Computed values

compound; symmetry; theory; ρ_calc [g/cm3]; atomisation energy per atom [eV/atom]
EuSeO3; Ama2; r²SCAN; 6.16; 4.63